DFT results

crystal  system  method  remark  ¹⁷O quadrupolar coupling constant C_Q [MHz]
melt-quenched amorphous InGaZnO4 (quench rate 270 K/ps)  O atom (bonded to 2 In and 2 Ga; 2.66 Å from the defect) at an O vacancy holding one H (charge +1; as H on metal; the missing O was bonded to 2 In and 2 Ga; nearest metals Ga at 1.8 Å, In at 2.1 Å, Ga at 2.3 Å, In at 2.5 Å and In at 3.6 Å)  HSE06 on r²SCAN geometries  such values missed their lab check; a learned potential made the glass  4.30